DFT results

derived from harmonic phonons (r2SCAN+U, with PBEsol+U's Born charges) gives Na2CrH2F8 (space group C2/m, monoclinic) a volumetric specific heat at 298 K from r2SCAN+U harmonic phonons of 2.87 MJ/(m³·K).
derived from harmonic phonons (r2SCAN+U, with PBEsol+U's Born charges) gives Li2MoO3 (lithium molybdate(IV)) (space group C2/m, monoclinic) a volumetric specific heat at 298 K from r2SCAN+U harmonic phonons of 3.39 MJ/(m³·K).
derived from harmonic phonons (r2SCAN+U, with PBE+U's Born charges) predicts that Ba2CoTeO6 (space group Fm-3m) has a volumetric specific heat at 298 K from r2SCAN+U harmonic phonons of 2.49 MJ/(m³·K).
derived from harmonic phonons (r2SCAN+U, with PBEsol+U's Born charges) predicts that O3-lithium chromium oxide has a volumetric specific heat at 298 K from r2SCAN+U harmonic phonons of 3.46 MJ/(m³·K).
derived from harmonic phonons (r2SCAN+U, with PBEsol+U's Born charges) predicts that CoVO3 (space group P-1, triclinic) has a volumetric specific heat at 298 K from r2SCAN+U harmonic phonons of 3.11 MJ/(m³·K).
derived from harmonic phonons (r2SCAN+U, with PBEsol+U's Born charges) predicts that Ni4CoO5 (space group I4/m, tetragonal) has a volumetric specific heat at 298 K from r2SCAN+U harmonic phonons of 3.63 MJ/(m³·K).
derived from harmonic phonons (r2SCAN+U, with PBEsol+U's Born charges) gives bunsenite (nickel oxide) a volumetric specific heat at 298 K from r2SCAN+U harmonic phonons of 3.65 MJ/(m³·K).
r2SCAN+U gives Li2CrO3 (space group Immm, orthorhombic) a volumetric specific heat at 298 K from r2SCAN+U harmonic phonons of 3.77 MJ/(m³·K).
derived from harmonic phonons (r2SCAN+U, with PBE+U's Born charges) gives double perovskite Ba2CoWO6 a volumetric specific heat at 298 K from r2SCAN+U harmonic phonons of 2.51 MJ/(m³·K).
derived from harmonic phonons (r2SCAN+U, with PBE+U's Born charges) gives MnAs2O6 (space group P-31m, trigonal) a volumetric specific heat at 298 K from r2SCAN+U harmonic phonons of 2.72 MJ/(m³·K).
derived from harmonic phonons (r2SCAN+U, with PBEsol+U's Born charges) gives alpha-iron(III) fluoride a volumetric specific heat at 298 K from r2SCAN+U harmonic phonons of 2.67 MJ/(m³·K).
derived from harmonic phonons (r2SCAN+U, with PBEsol+U's Born charges) gives bartelkeite (PbFeGe3O7(OH)2·H2O) a volumetric specific heat at 298 K from r2SCAN+U harmonic phonons of 2.52 MJ/(m³·K).
derived from harmonic phonons (r2SCAN+U, with PBEsol+U's Born charges) gives Li2CrO2F (space group P-3m1) a volumetric specific heat at 298 K from r2SCAN+U harmonic phonons of 3.68 MJ/(m³·K).
derived from harmonic phonons (r2SCAN+U, with PBE+U's Born charges) predicts that double perovskite barium nickel tungstate has a volumetric specific heat at 298 K from r2SCAN+U harmonic phonons of 2.52 MJ/(m³·K).
derived from harmonic phonons (r2SCAN+U, with PBEsol+U's Born charges) predicts that Li3CoMnO5 (space group C2/m) has a volumetric specific heat at 298 K from r2SCAN+U harmonic phonons of 3.61 MJ/(m³·K).
r2SCAN+U predicts that Li3WO4 (space group P-1) has a volumetric specific heat at 298 K from r2SCAN+U harmonic phonons of 3.41 MJ/(m³·K).